Simulation summary

Formula  Case  Functional  Remark  Result
amorphous In$_2$O$_3$ (a-In$_2$O$_3$)  O atom (bonded to 4 In; 3.70 Å from the defect) at an O vacancy (charge 0; the missing O was bonded to 3 In; nearest metals In at 1.8 Å, In at 1.8 Å, In at 2.5 Å, In at 3.4 Å and In at 3.7 Å)  LAK on r²SCAN geometries  such values missed their lab check; a learned potential made the glass; the sign means little, as η is near 1  ¹⁷O quadrupolar coupling constant C_Q 1.91 MHz
vertical heterostructure of one InSe monolayer on one polar α-In$_2$Se$_3$-type Al$_2$Te$_3$ monolayer  1×1 overlayer on a 1×1 polar substrate strained to fit, tetrahedral side up, substrate P↑ (toward InSe)  rev-vdW-DF2 with spin-orbit coupling  not checked against measurements; rough, as the gap is nearly or fully closed  valence band edge E$_v$ at the zone centre relative to the vacuum above the top surface -4.590 eV; share of the VBM partial charge density in layer 1 from the bottom 17 %; share of the VBM partial charge density in layer 2 from the bottom 83 %; E$_{CBM}$(Γ) − E$_{vac}$ (top side) -4.589 eV; CBM weight on layer 1 from the bottom 100 %; CBM weight on layer 2 from the bottom 0.00 %
amorphous In-Ga-Zn oxide (In:Ga:Zn = 1:4:1)  Ga atom (bonded to 4 O; 2.67 Å from the defect) at interstitial H (charge -1; as H on metal; nearest metals Ga at 1.6 Å, Zn at 2.5 Å, Ga at 2.7 Å, In at 2.9 Å and In at 3.3 Å)  r2SCAN  such values missed their lab check; a learned potential made the glass; usually not the lowest form at this charge  C_Q(⁷¹Ga) 21.3 MHz; quadrupolar asymmetry parameter η$_Q$ 0.14
amorphous TiO2 with 4.1 OH per nm²  reaction O-H* + Ru(tmm)(CO)3 → O-Ru(CO)3(tmm·H)* (Ru(tmm)(CO)3 = tricarbonyl(trimethylenemethane)ruthenium) at a full inhibitor layer of pyridine (bound by pyridine + H* → C5H6N*; 1.4 per nm²), less one molecule per cell,, 1.46 nm² cell  r²SCAN+rVV10  not checked against measurements; one patch of a glass that a learned potential made  ΔE$_{TS}$ (vs. separated reactants) 0.21 eV; E$_a$ from the adsorbed state 0.90 eV; shift of the transition-state energy by the inhibitor, inhibited less uninhibited surface, each at its best site -0.08 eV; E(adsorbed products) − E(separated reactants) -0.96 eV
isolated neutral Be–Ge atom pair  lowest-energy spin-unrestricted solution found  scalar-relativistic r²SCAN  -  ⟨S²⟩(R = 0.35 Å) 0.00; ⟨S²⟩(R = 0.4 Å) 0.00; ⟨S²⟩(R = 0.45 Å) 0.00; ⟨S²⟩(R = 0.5 Å) 0.00; ⟨S²⟩(R = 0.6 Å) 0.00; ⟨S²⟩(R = 0.7 Å) 0.00
polar Pca2₁ HfO$_2$ containing Al on 12.5% of cation sites together with compensating O-site vacancies on 3.12% of O sites  (111) thin film under 0% biaxial strain, one quasirandom Hf$_{28}$Al$_4$O$_{62}$ supercell  r²SCAN+rVV10  not checked against measurements; a more distorted form of the stress-free polar phase is lower  unit-cell dimension a 5.246 angstrom; unit-cell edge b 4.965 angstrom; lattice parameter c 5.020 angstrom
H-covered Si(110) with one adatom bound to each topmost Si  etch step (*Si)(*SiH)SiCl2 + Cl2(g) → (*SiH)SiCl3 + *SiCl (Cl2 breaking the Si-Si back bond; once the site has reacted with 1 HCl), 1.25 nm² supercell  transition-state theory on HSE06-D3(BJ)//r²SCAN+rVV10 with a ωB97M-V cluster correction  r2SCAN+rVV10 missed its lab check on barriers; a lower path may exist  log10 of the rate of passage through the TS in s⁻¹ per free site from the gas-phase reactant at 1 Torr and 25 °C -17.5; log10 of the rate of passage through the TS in s⁻¹ per free site from the gas-phase reactant at 1 Torr and 250 °C -8.9; log10 of the rate of passage through the TS in s⁻¹ per free site from the gas-phase reactant at 1 Torr and 600 °C -4.2; log₁₀ of the surface reaction rate constant k (s⁻¹) from the adsorbed state at 25 °C -11.2; log₁₀ of the surface reaction rate constant k (s⁻¹) from the adsorbed state at 250 °C -1.3
complex formed between Hf(CH$_3$CH$_2$NCH$_3$)$_4$ and SiH$_3$OH in the gas phase before they react to yield Hf(CH$_3$CH$_2$NCH$_3$)$_3$(OSiH$_3$) and CH$_3$CH$_2$NHCH$_3$  singlet; second reactant: a molecular model of a lone silanol, in its smallest model; surface modeled: silica  ωB97X-D3(BJ)  -  H–N distance (bond formed in the reaction) 3.02 angstrom; Mayer bond order of the H–N bond formed in the reaction 0.00
a 4-atom Pt cluster on bare monoclinic HfO2(-111)  lowest form found, unreacted with the surface  r²SCAN+rVV10  this method missed its lab check  energy per atom relative to the bulk metal 1.69 eV; E$_b$/n relative to isolated gas-phase atoms (positive = bound) 4.42 eV; binding energy relative to separate adsorbed clusters of 2 and 2 atoms (positive if bound) 2.16 eV
gaseous GaFCl  name: chlorofluorogallium  ωB97X-D3(BJ)  -  harmonic frequency ω_1 (of 3 modes, lowest first) 153 cm⁻¹; harmonic frequency ω_2 (of 3 modes, lowest first) 408 cm⁻¹; harmonic frequency ω_3 (of 3 modes, lowest first) 664 cm⁻¹
wurtzite GaN with 8.33% Ca and 8.33% Hf on the cation sublattice  (0001) thin film under +2% biaxial strain, one quasirandom Ga$_{40}$Ca$_4$Hf$_4$N$_{48}$ supercell  PBEsol  not checked against measurements  unit-cell dimension a 3.331 angstrom; lattice parameter c 5.153 angstrom
Cu_Co substitution at the CSL Σ5 (310)[001] symmetric tilt boundary in CaF2-structured CoSi$_2$  areal solute density 1/0.89 nm⁻²  PBEsol  not checked against measurements; the fracture surfaces are metastable  Δ(2γ_int) per solute atom in the Rice-Wang model, solute at its most stable site on either fracture surface (negative = embrittling) -0.60 eV
La-doped wurtzite AlN (25% of cations replaced), dopants in full columns along [0001]  Al$_{36}$La$_{12}$N$_{48}$ supercell, zero stress  PBEsol  the same calculation in HSE06 missed its lab check  theoretical bandgap (counting any defect levels) 1.91 eV
InGaZnO$_4$ (amorphous, low density, 5.53 g/cm³)  17 O atoms (those within 4 Å of the defect) at an O vacancy holding one H (charge -1; as H on metal; the missing O was bonded to 2 In and 1 Zn; nearest metals Zn at 1.7 Å, In at 1.7 Å, In at 2.3 Å, Zn at 3.2 Å and In at 3.3 Å)  r2SCAN  not checked against measurements; a learned potential made the glass; metals trap two of the electrons, and in HSE06 such forms are almost never as stable as charge +1; without the cell's charged background, about 0.2 eV higher per unit of positive charge  initial-state ⟨E$_B$(defect) − E$_B$(no defect)⟩ for the O 1s level of the same atoms -0.19 eV
Al$_2$O$_3$-on-GaN heterostructure with (0001) substrate orientation  O atom (bonded to 2 Al at 1.81 to 1.90 Å and 1 Ga at 1.87 Å; 2.7 Å from the defect's centre; 0.8 Å into the amorphous Al2O3 from the interface at the Ga face (0001) of GaN) at an O vacancy (charge 0; 0.8 Å into the amorphous Al2O3 from the interface at the Ga face (0001) of GaN) in a stack  r²SCAN ΔSCF on HSE06 geometries  atoms' shifts narrowly missed their lab check; one small model of the interface; the glass has partly ordered  O 1s binding energy shift with respect to the same atom without the defect 0.11 eV
a 6-atom W cluster on Ti(0001)  lowest flat-lying form  PBEsol  the program warned about an electronic state; the slab's magnetism may be an artefact  smallest W-W separation within the cluster 2.49 angstrom; distance to the nearest surface Ti atom 2.45 angstrom; cluster net spin magnetic moment from Hirshfeld analysis 0.0 Bohr magnetons; binding energy of the cluster to the surface, relative to the free cluster in the same frozen geometry (positive if bound) 24.73 eV